Calculated properties

* CuHf3S6 (copper hafnium sulfide) [P-31m]: r2SCAN formation energy -1.55 eV/atom
* SrV3O9 [C2221], (010) surface: r2SCAN adsorption energy of H2O on a metal or metalloid ion -0.85 eV
* LiBe2GaSe4 (lithium beryllium gallium selenide) [I-4], (112) facet: r2SCAN surface energy 0.67 J/m2
* Bi2 S1 Se2 [Pnma]: r2SCAN+rVV10 bulk modulus 36 GPa
* Ti2Ta2O9 (titanium tantalum oxide) [C2/c]: r2SCAN electronic permittivity by r2SCAN 5.75
* VW4O12 (vanadium tungsten oxide) [Immm]: r2SCAN magnetic moment 0.00 μB/atom
* cobalt blue (CoAl2O4): r2SCANh magnetic moment 0.00 μB/atom
* Ag6 Bi1 Cs12 Ta5 Te24 [F222]: r2SCAN+rVV10 bulk modulus 15 GPa
* BaLa2PdPt2 [P21/m]: r2SCAN+rVV10 bulk modulus 66 GPa
* Tl2SiO5 [C2/c]: DD-RSH-CAM with spin-orbit coupling calculated band gap 2.52 eV
* NbPtAl intermetallic [F-43m]: r2SCANh volume 18.3 Å³/atom
* Al3VO6 (aluminum vanadium oxide) [C2/c]: r2SCAN+U density 3.86 g/cm³, energy above competing phases 27 meV/atom
* KBiNiO3 (potassium bismuth nickel oxide) [P2_1/m]: r2SCAN formation energy -1.25 eV/atom
* O6 Rb1 Ta1 Te1 [Imma]: an optimally tuned hybrid (PBE-based) tuned share of exact exchange at short range 24.4 %, spread of the Wannier function that it's tuned on 1.24 Å²
* Be3AlN3 (beryllium aluminum nitride) [P6_3/mmc]: HSE06 calculated band gap 5.44 eV
* Cd2 O4 Si1 [Fd-3m]: r2SCAN electronic permittivity by r2SCAN 3.93